r2SCAN meta-GGA run on Ni₃Sn (Pmmn), r²SCAN meta-GGA geometry, axes labelled b, c, a from longest to shortest finished: G/A (ballistic) across (001) = 0.754 ×10¹⁵ S/m², G/A (ballistic) across (100) = 0.772 ×10¹⁵ S/m², G/A (ballistic) across (010) = 0.673 ×10¹⁵ S/m², G/A (ballistic) across (110) = 0.761 ×10¹⁵ S/m², G/A (ballistic) across (101) = 0.811 ×10¹⁵ S/m², G/A (ballistic) across (011) = 0.700 ×10¹⁵ S/m²
transition-state theory on r2SCAN+rVV10 run on a-Si:H (10% H, H₁₂Si₁₀₈ cell), reaction Si-Si + HF → Si-F + H-Si of one molecule with one Si-Si bond, at one 2.43 Å bond picked for a low product, with the attacked Si bonded to 4 Si, and the leaving Si to 4 Si at angles of 62°, 91° and 119° to the bond (remark: not checked against measurements; a learned potential made the glass; other bonds change too; may be several orders of magnitude too high; the highest of 2 saddles; no tunnelling or back reaction) finished: common logarithm of the rate constant in s⁻¹ at T = 25 °C, given a molecule neighboring the bond = 9.3